DFT results

| Crystal | Symmetry | Functional | Result |
|---|---|---|---|
| AlGa3P3As | Pm | PET-OMAD-S (machine-learned potential) | Θ_D (elastic) 385.2 K |
| AgHfPd3Zr | Imm2 | DFT-LDA | mean density of states in a window of roughly ±0.4 eV centred on E_F 0.438 states/eV per atom |